Simulation summary

compound, space group, theory, formation energy per atom [eV per atom]
strontium iridium platinum nitride Sr2IrPtN2, Pmmm, r2SCAN+rVV10, -0.82